Calculated properties

Formula & Space group & System & Theory & Minimum eigenvalue of the acoustic tensor at 12% tensile strain [GPa] \\
\hline
cobalt & P6$_3$/mmc & one-dimensional strain normal to (10-10), laterally clamped & DFT-PBEsol & 3.4 \\